Computed values

elpasolite-type K₂LiFeF₆, substitutional Br on the F site (Br_F), sublattice concentration 1/24 by r²SCAN -> substitution energy 3.70 eV
TiTaNbCo₉ in Amm2, orthorhombic, neutral vacancy on the Co sublattice (V_Co) (next to 8 Co, 1 Nb, 1 Ta and 2 Ti), 24 atoms per supercell by HSE06 -> density of states within about 0.4 eV of the Fermi level 0.393 states/eV per atom
hcp Co in P63/mmc by r²SCAN -> density of states within about 0.4 eV of the Fermi level 0.836 states/eV per atom, spin polarisation near the Fermi level -71.68 %, largest spin moment on one atom 1.816 μB; vs experiment: ordered moment 1.72 μB (for Co, 0 K, neutron diffraction)
KScSe₂ in R3̄m, rhombohedral, (112̄0) surface plane, 5.9 Å slab by HSE06 -> computed smallest direct gap 2.234 eV
SrMgSn in Pnma, (010) surface, 9.7 Å film by PBEsol -> ionization energy 2.64 eV
ThFe₂Ge₂ in I4/mmm, tetragonal, neutral vacancy on the Th sublattice (V_Th), 25-atom host supercell, chemical potentials taken from the elemental phases by HSE06 (remark: doubtful: it includes the strain energy of another functional's geometry) -> defect formation energy 5.96 eV
B2 YIn in Pm3̄m, cubic, substitutional Ta on the Y site (Ta_Y), sublattice concentration 1/16 by r²SCAN+D3(BJ)-ATM+SOC -> substitution energy 3.04 eV
YScO₃ in R3̄, rhombohedral, (101̄1) surface plane, 13.6 Å slab by HSE06 -> surface energy 1.74 J/m2
NbPtPd4 in Cmmm by r²SCAN -> volume 15.3 Å³/atom
Ca3IrAl3Si2 in P-62m by r²SCAN -> volume 19.8 Å³/atom
NbW₂MoS₈ in Pmm2, orthorhombic, neutral Nb interstitial (Nbᵢ), 24 atoms per supercell by MS-B86bl (remark: doubtful: the cells may differ in a second way, such as a distortion that only some of them made, so their differences needn't come from the stated change) -> density of states within about 0.4 eV of the Fermi level 0.257 states/eV per atom
Ca2LaFeO6 in R-3, neutral Ca vacancy, 40-atom cell by HSE06 (remark: not the ground state) -> computed widest gap near the Fermi level 1.000 eV, computed gap between filled and empty levels 0.601 eV, net spin moment of the cell 14 μB, largest spin moment on one atom 2.892 μB
Y₃Au₂Ag₃ in P6̄2m, hexagonal, (101̄0) surface plane, 12.8 Å slab by PET-OMat-S (machine-learned potential) -> surface energy 1.15 J/m2
TaPt, slab model of the (110) surface, film thickness ca. 9 Å, Miller–Bravais indices {11-22} in the hexagonal parent, Cu substitution at the outermost Pt positions by PBEsol -> density of states within about 0.2 eV of the Fermi level 0.765 states/eV per atom
Fe8Co in I4/mmm, neutral Fe vacancy (next to 2 Co and 6 Fe), 27-atom cell by PBEsol+DMFT -> largest lasting moment of a d shell in the paramagnet 2.234 μB, largest instantaneous moment of a d shell 2.603 μB
CdGe₂O₅ in P1̄, triclinic, (100) surface plane, 9.7 Å slab by PBEsol -> ionization energy 6.98 eV
ZrO₂ in P4₂/nmc, tetragonal by TPSSh -> computed widest gap near the Fermi level 5.118 eV, computed gap between filled and empty levels 5.118 eV; vs experiment: band gap 5.8 eV (tetragonal)
CoRuAg₃Cu₃ in P2/m, monoclinic by HSE12 (remark: doubtful: it includes the strain energy of another functional's geometry) -> energy of mixing from Co2Ag3Cu3 and Ru2Ag3Cu3 in the R-3m structure -33.77 meV/atom
NbMo4 in I4/m by MACE-MPA-0 (machine-learned potential) -> energy of formation -0.07 eV/atom
CrN in I4/m, tetragonal, substitutional Co on the Cr site (Co_Cr), sublattice concentration 1/12 by r²SCAN -> substitution energy 1.09 eV
U₃RuRh₂Sn₃ in P6̄, hexagonal by PBEsol+SOC -> density of states within about 0.4 eV of the Fermi level 1.717 states/eV per atom, largest spin moment on one atom 1.565 μB, largest orbital moment on one atom, in size 2.203 μB, energy of mixing from URuSn and URhSn in the P31m structure -10.48 meV/atom
Ca₂MgCu₂ in P3̄m1, trigonal, substitutional Al on the Mg site (Al_Mg), sublattice concentration 1/6 by LDA (remark: doubtful: it includes the strain energy of another functional's geometry) -> substitution energy -0.90 eV
alpha-P₃N₅ in C2/c, monoclinic, substitutional O on the N site (O_N) (site 2 of 3), sublattice concentration 1/20 by BLYP (remark: doubtful) -> computed widest gap near the Fermi level 1.755 eV; vs experiment: P3N5 (amorphous): optical gap 5.1 eV (film, approximate value)
Ca₂Ag₃In₂ in C2/m, monoclinic, (100) surface plane, 5.1 Å slab by rMS-RPBEl (remark: doubtful: it includes the strain energy of another functional's geometry) -> surface energy 0.61 J/m2